DFT results

DFT (PBE) predicts that SnSi2O6 [C2] has a hole effective mass (harmonic mean over directions) of 3.024 m0.
DFT (PBE) gives cotunnite-type PbF2 ((010) in-plane biaxial strain of +1%, no out-of-plane cell relaxation) (remark: doubtful) an electron effective mass of 0.82 m0.
DFT (PBEsol) predicts that Cs2TeBrF6 [Fm-3m] has a formation energy per atom of -2.06 eV per atom.
GW (G₀W₀@PBE) predicts that HfZrO4 [P-4m2] has a computed smallest direct gap of 5.912 eV.